Computed values

amorphous Y$_2$Si$_2$O$_7$ with one added La atom, E$_F$ = (E$_{VBM}$ + E$_{CBM}$)/2; PBEsol on r²SCAN geometries (remark: not checked against measurements; a learned potential made the glass); energetically favored charge state 3 e
amorphous Ga-Zn-O with Ga:Zn = 5:1, Zn atom (neighbours O at 1.93, 2.00, 2.03 and 2.07 Å; nearest metal Ga at 2.83 Å), quenched sample no. 4, free of defects; r²SCAN ΔSCF (remark: not checked against measurements; a learned potential made the glass); Zn 2p core-level shift (CLS) from the mean Zn binding energy in the pristine film 0.11 eV
zinc telluride, H atom occupying a Te lattice site (H$_{Te}$), q = +1, H displaced from the lattice site on relaxation, similar to a vacancy–interstitial complex; r2SCAN; H–Zn distance for the 2 nearest Zn atoms among the neighbors of H and of its initial site 1.78 Å; longitudinal force constant between H and each of the 2 nearest Zn atoms neighboring it or its starting site 1.6 eV/Å²; H···Zn contact distance for the 3rd to 4th closest of the Zn atoms adjacent to H or to its site before relaxation 4.00 Å; radial force constant for the 3rd to 4th shortest H–Zn contacts (counting Zn atoms neighbouring H or its unrelaxed site) -0.1 eV/Å²
MoO$_2$Br$_2$* + H* → MoO$_2$Br* + HBr* on Mo(321) (10.8 H/nm² precoverage), lateral cell area: 1.11 nm²; rev-vdW-DF2 (remark: this method missed its lab check on clean surfaces' barriers; it may split as it lands; a ligand has nearly left the adsorbed molecule; the layer rearranges into a higher form than its reference, and a lower one may exist; close to its periodic image, so may depend on the cell's size; the path's real top is probably higher; only an estimate, as no saddle converged); activation energy relative to the separately adsorbed reactants 2.03 eV
amorphous W$_{39}$Si$_{23}$N$_{38}$ with one added Zr atom, relaxation started from the biggest holes in the network, averaged over sites; r2SCAN (remark: this method missed its lab check; a learned potential made the glass; the glass settled further at some sites; single hops understate the barrier to diffusion); smallest single-jump activation barrier 2.00 eV; solution energy at the transition state of the lowest-barrier hop (bulk Zr reference) -0.04 eV
hydroxyl-terminated wurtzite ZnO(0001) with bridging OH at a surface density of 5.6 nm⁻², surface Zn atom (bonded to 4 O; 1.3 Å below the adsorbate-free surface's top heavy atom; one of 2 alike) beside the adsorbed product of the step O-H* + Ti(OiPr)4 → O-Ti(OiPr)3* + iPrOH, surface coverage 0.92 nm⁻²; r²SCAN ΔSCF on r²SCAN+rVV10 geometries (remark: its lab check passed, but had no case like this; the slab has an unscreened polarization field; the slab's own field lowers the top's lines by roughly 0.2 eV against the substrate's; its calibration, in a metal, may not carry over; the product may have lower forms); Zn 2p3/2 core-level binding energy (CLBE, from the surface's pre-adsorption vacuum level, aligned to one measured peak) 1024.64 eV
Ba- and Ta-codoped o-HfO$_2$ (Pca2₁), Ba at 3.12% and Ta at 6.25% of the cation sublattice, zero stress, single Hf$_{29}$Ta$_2$BaO$_{64}$ SQS, lowest-energy unconstrained switching path found, 32 f.u. reversed; LDA (remark: not checked against measurements); switching barrier E$_b$ 51.0 meV per formula unit
Ti diffusion along the Σ11 [1-10] symmetric tilt boundary with a (113) boundary plane in fcc Al; r2SCAN (remark: this method missed its lab check); [1-10] diffusion activation energy, migration plus any defect formation 1.73 eV; [33-2] diffusion activation energy, migration plus any defect formation 2.38 eV
organosilicate glass (SiCOH) with one methyl group to three Si (modelled as Si30C10O55H30), reaction Si-CH3 + CH3OH → Si-OCH3 + CH4 of one molecule with one Si-CH3 bond, at one 1.84 Å bond picked for a low transition state, with the attacked Si bonded to 3 O and 1 C, and the leaving C to 3 H and 1 Si at angles of 110°, 111° and 112° to the bond; transition-state theory on r²SCAN+rVV10 (remark: not checked against measurements; the glass is a bond-switching model; no tunnelling or back reaction); log10 of the frequency factor in s⁻¹ at 900 °C, zero-point term included 12.3
Ti3SiC2 in P63/mmc, Zn migration by the interstitial mechanism; RPBE on r²SCAN geometries (remark: not checked against measurements); barrier to migration parallel to the (001) plane 0.16 eV; E$_m$ (3D), upper bound 7.05 eV; dissolution energy of Zn at the rate-limiting saddle point (reference: bulk zinc) 1.51 eV
(Na, F) co-substituted perovskite CaTiO$_3$ (1 Na on Ca sites and 1 F on O sites per 8 formula units), cell relaxed to zero stress, most favorable configuration found, in space group Pm, pseudocubic coordinate system with a ≤ b ≤ c; r²SCAN+rVV10 (remark: not checked against measurements; the perovskite cell's tilts and polarity may come from its cation order; the cell is polar, so this may be a frozen ferroelectric's response; includes local shifts around the defects); point-charge polarization with formal ionic charges 12.9 μC/cm²
gas-phase formation of RuH$_2$Cl$_2$ and BH$_2$Cl from RuHCl$_3$ and BH$_3$ via ligand exchange; collision theory for hard spheres 5 Å across (remark: not checked against measurements; no saddle was found, and the real rate may be far lower; one step's saddle wasn't found in DFT; needs a change of spin, so may be far slower); upper limit of log10 of the reaction rate constant in cm³ per molecule per second (S = 0 pathway, 100 °C, P → ∞) -9.2; upper limit of log10 of the reaction rate constant in cm³ per molecule per second (S = 0 pathway, 200 °C, P → ∞) -9.2; upper limit of log10 of the reaction rate constant in cm³ per molecule per second (S = 0 pathway, 300 °C, P → ∞) -9.1; upper limit of log10 of the reaction rate constant in cm³ per molecule per second (S = 0 pathway, 400 °C, P → ∞) -9.1
the gas-phase reaction NiCl2(SMe2) → NiCl2 + Me2S; a collision-limit estimate on CCSD(T)//PBE0-D3(BJ) (remark: not checked against measurements; the program warned about an electronic state); log10 of the upper limit to the high-pressure-limit rate constant (s⁻¹) at 200 °C 5.1; log10 of the upper limit to the high-pressure-limit rate constant (s⁻¹) at 300 °C 7.1; log10 of the upper limit to the high-pressure-limit rate constant (s⁻¹) at 400 °C 8.5
diamond-cubic Ge in Fd-3m, In on Ge's site next to Sb on Ge's site, in its lowest form at each charge; r2SCAN; P$_{min}$ (q = 0), lowest principal value of the elastic dipole tensor P$_{ij}$ (P > 0 for expansion) 9.4 eV; middle principal value of the elastic dipole tensor P$_{ij}$ at q = 0 (positive = expands the crystal) 10.6 eV; highest principal component of the elastic dipole tensor, P$_{max}$ (charge state 0, positive for expansion of the host) 10.6 eV
gallium arsenide, complex formed by an interstitial H atom and an As-on-Ga antisite (H$_{i}$–As$_{Ga}$), M$_{tot}$ = 0 μ_B at q = +1, M$_{tot}$ = 1 μ_B at q = 0, metastable state at q = +1; HSE06 + one-dimensional multiphonon theory (remark: one charge is never the lowest (negative U); other routes probably dominate; such values missed their lab check badly, and real capture can be far faster); direct NMP electron capture cross section, 300 K, charge state +1 2.3e-20 cm²; direct NMP electron capture cross section, 150 K, charge state +1 1.5e-22 cm²; direct NMP electron capture cross section, 450 K, charge state +1 5.9e-19 cm²; direct multiphonon electron capture coefficient at 300 K for the defect in charge state +1 1.1e-12 cm³/s; activation energy of the electron capture cross-section near 300 K, charge state +1 0.21 eV
magnesium oxide, complex formed by a N atom occupying an O lattice site and a B atom occupying a Mg lattice site (N$_{O}$–B$_{Mg}$), charge -1, spin 1/2, about Cs symmetry, nucleus: Mg with 5 O at 2.02 to 2.15 Å, 1 N at 2.09 Å and 1 B at 2.38 Å, 2.38 Å from the atom with the most spin; PBEsol on HSE06 geometries (remark: this charge is never the stable one); C$_Q$(²⁵Mg) -6.73 MHz; Voronoi spin population of the atom 0.012 electrons